Computed values

## cubic lead titanate (space group No. 221)
LDA results
formation energy: -2.6 eV per atom
observed: PbTiO3 (macedonite, P4mm): formation enthalpy -1198.7 kJ/mol, or -2.4847 eV/atom (298.15 K)

## Re3N2S3 (space group No. 189)
PBEsol results
formation energy: 0.6 eV per atom